DFT results

Compound & Space group & Method & Average interband contribution to Im(ε) in the 800–2500 nm range \\
\hline
CaCuGe & Pnma, orthorhombic & r²SCAN & 19 \\
Ba$_2$Ni$_2$Au & Immm, orthorhombic & r²SCAN & 26 \\
Ba$_3$Pt$_8$Ga & R3m, rhombohedral & r²SCAN & 23 \\
Pt$_2$In$_3$ & P-3m1, trigonal & r²SCAN & 16 \\